* Ca-Rh-Al compound Ca2Rh3Al (#166): DFT (PBEsol) in-plane ρλ product 17.14 10⁻¹⁶ Ω m², product of resistivity and electron mean free path along the c direction 15.89 10⁻¹⁶ Ω m², Poisson's ratio (Hill) 0.321, polycrystalline longitudinal sound velocity 5.239 km s⁻¹, transverse acoustic velocity vT in polycrystalline form 2.691 km s⁻¹, θD from the mean sound velocity 346.2 K
* ZrGaAl2 (I4/mmm), at 10 GPa: DFT-LDA density of states within about 0.2 eV of the Fermi energy 0.291 states/eV per atom, average electron speed at the Fermi level 6.840 10⁵ m/s
* CaAuPdGe2 (calcium gold palladium germanide) (#119): SG4 density of states within about 0.2 eV of the Fermi energy 0.446 states/eV per atom
* Hf3SnS8 (hafnium tin sulfide) (#3): TPSS me* 0.60 m₀
* Cu2ZnCl4 (copper zinc chloride) (#111), constrained to the Cu2ZnBr4 lattice: AM05 calculated VBM–CBM gap 1.42 eV
* ZrNbSn (I4/mmm), +1% biaxial strain in the (110) plane: MACE-MPA-0 (machine-learned potential) wavenumber of the lowest-lying optical phonon at the Brillouin zone centre (negative if imaginary) 74.83 cm⁻¹
* Co-Pt-Cu compound CoPt2Cu (#47): EAM (force field) modulus of rigidity (Hill average) 59.70 GPa, modulus of elasticity (Hill average) 163.9 GPa, Poisson's ratio (Hill) 0.373, polycrystalline longitudinal sound velocity 4.218 km s⁻¹, transverse acoustic velocity vT in polycrystalline form 1.898 km s⁻¹, θD from the mean sound velocity 272.1 K
* AgCaSeCl (#166), +1.5% (0001) biaxial strain: optB88-vdW (remark: doubtful: it relaxed to a cell whose proportions differ from the given one's by over 8%) calculated minimum direct band gap 1.737 eV